DFT results

We ran GGA-PBEsol on the (001) surface of ScAu3 [Pmmn] (10.0 Å film) and found that its work function is 4.56 eV. We ran r²SCAN on a slab model of the (110) surface of SrSc4Zn5 (about 7 Å thick (on the ordered crystal's own axes), with Ba for the outermost Sr) and found that its density of states within about 0.2 eV of the Fermi level is 0.760 states/eV per atom. When Hf substituting for Lu in LuAuAl [P31m] (1 in 9) is calculated with r²SCAN, the lattice constant a is 7.105 Å, the lattice constant c is 4.033 Å, the mean distance from the doped site to its 11 nearest neighbours is 3.059 Å and the change in volume per atom is -1.024 %. We ran HSE on the (11-20) surface of RhAl3 [P63/mmc] (8.5 Å film) and found that its calculated band gap is 0.00 eV. We ran GGA-PBEsol on the (10-10) surface plane of hexagonal Cr2N (16.3 Å film) and found that its surface energy is 2.88 J/m². We ran r2SCAN+SOC on Nb4TaIr11 [Amm2, no. 38] (close pair) (remark: doubtful: it includes the strain energy of another functional's geometry) and found that its interaction energy of the pair (negative for attraction) is 0.331 eV. We ran r²SCAN on Ga substituting for In (Ga_In) (next to 1 In and 11 Pd) in Pd13In3 [Amm2, no. 38] (1 in 6) and found that its lattice constant a is 8.146 Å, its lattice constant b is 7.505 Å, its lattice constant c is 8.161 Å, its mean distance from the doped site to its 12 nearest neighbours is 2.777 Å and its change in volume per atom is -0.998 %. When MgCd2S3 [Cm, no. 8] is calculated with DD-RSH-CAM, the calculated widest gap near the Fermi level is 3.551 eV and the calculated gap between filled and empty levels is 3.551 eV. When V2OH2F2 [C2/c, no. 15] is calculated with r2SCAN+rVV10, the volume is 10.7 Å³ per atom. We ran HISS on Mg2SnSiP4 [I-4] and found that its calculated widest gap near the Fermi level is 2.584 eV and its calculated gap between filled and empty levels is 2.584 eV. We ran PET-OMat-S+D3(BJ) (machine-learned potential) on GaGeSe [R-3m, no. 166] and found that its lowest optical phonon at the zone centre (negative if imaginary) is 43.39 cm⁻¹. When the (11-20) surface plane of Al2PSb [R3m, no. 160] (6.2 Å film) is calculated with HSE, the mean distance to the nearest neighbour is 2.456 Å, the distance between the film's outermost nuclei is 4.971 Å and the shortest distance between two atoms is 2.316 Å. We ran MVS on the (110) surface plane of MnRh2Al [Fm-3m, no. 225] (6.3 Å film) (remark: doubtful) and found that its spin polarisation near the Fermi level is 40.34 %. We ran LDA on the (11-20) surface plane of CuAlSe2 [R3m, no. 160] (11.9 Å film) and found that its calculated smallest direct gap is 0.534 eV. As measured, bulk CuAlSe2 (I-42d) has a band gap of 2.6 eV. When Hf2NbMn3 [P4/mmm, no. 123] is calculated with rVV10, the calculated band gap is 0.00 eV. When a slab model of the (001) surface of Pd2Te (about 12 Å thick, with Pt for the outermost Pd) is calculated with GGA-PBEsol, the mean distance to the nearest neighbour is 2.666 Å, the height between the outermost atoms is 10.55 Å and the distance from a replaced site to the nearest atom of the rest of the film is 2.693 Å. When In substituting for Mg in SrMg2Cu2Sn2 [R-3m] (1 in 8) is calculated with HSE, the substitution energy is 0.77 eV. We ran PET-MAD-S 1.6 (machine-learned potential) on W substituting for Sc (W_Sc) in ScZrTe [P4/nmm, no. 129] (1 in 8) and found that its substitution energy is 3.79 eV. We ran SevenNet-l3i5 (machine-learned potential) on Cs2TeI4 [I4/mmm, no. 139] and found that its energy of formation is -1.06 eV per atom. We ran HSE03 on BaMn2As2O [P4/mmm, no. 123] and found that its largest spin moment on one atom is 3.803 μB. When Ga substituting for vanadium (Ga_V) (site 2 of 2) in TaV2SnS8 [P2/m, no. 10] (1 in 4) is calculated with PBEsol+DMFT, the largest lasting moment of a d shell in the paramagnet is 1.764 μB and the largest instantaneous moment of a d shell is 2.275 μB. When a neutral Kr interstitial defect (Kr_i) in Sr2Ga2Ge [C2/m, no. 12] (30-atom cell, from the pure elements) is calculated with GGA-PBEsol, the defect formation energy is 3.08 eV. When Sb substituting for Pt (Sb_Pt) (next to 6 S) in a sheet of Pt3SeS5 (1 in 9) is calculated with GGA-PBEsol, the lattice constant a is 3.569 Å, the lattice constant b is 18.53 Å, the height between the outermost atoms is 2.750 Å, the mean distance from the doped site to its 6 nearest neighbours is 2.599 Å and the change in area per atom is 0.314 %. When the (11-20) surface of Y3Sb2Se [P-3m1] (6.4 Å film) is calculated with HISS+SOC (remark: doubtful: it includes the strain energy of another functional's geometry), the surface energy is 1.12 J/m². We ran r²SCAN on Sb substituting for Te (Sb_Te) (next to 1 Ag and 2 In) in AgIn4AlTe8 [P-42m, no. 111] (1 in 16) (remark: doubtful) and found that its net spin moment of the cell is 0.252 μB and its largest spin moment on one atom is 0.089 μB. When the (100) surface of EuGa2Al2 [I4/mmm] (6.3 Å film) is calculated with HSE (remark: doubtful), the spin polarisation near the Fermi level is -13.11 %. We ran r²SCAN on the (010) surface plane of Ti2Ta4Nb [P-1, no. 2] (6.1 Å film) and found that its density of states within about 0.2 eV of the Fermi level is 1.210 states/eV per atom. When Sr2Au3Ga [Pmm2, no. 25] is calculated with PET-OMAD-S (machine-learned potential), the volume is 24.4 Å³ per atom. We ran MS-B86bl on Sr2ZrTaO6 [P-1, no. 2] and found that its density of states within about 0.4 eV of the Fermi level is 0.220 states/eV per atom. We ran GAM on Li substituting for Cu (Li_Cu) (site 2 of 5) in Y2Cu7Al [P-4m2, no. 115] (1 in 28) and found that its density of states within about 0.4 eV of the Fermi level is 0.553 states/eV per atom. We ran HSE on neutral antisite B on the P sublattice (B_P) in B4P2AsSb [Pmm2, no. 25] (32-atom cell) and found that its calculated widest gap near the Fermi level is 0.875 eV and its calculated gap between filled and empty levels is 0.000 eV. We ran HSE on MgZn2Te3 [I-4m2, no. 119] and found that its lattice constant a is 4.410 Å, its lattice constant c is 18.86 Å, its density is 4.871 g/cm³, its mean distance to the nearest neighbour is 2.691 Å and its shortest distance between two atoms is 2.673 Å.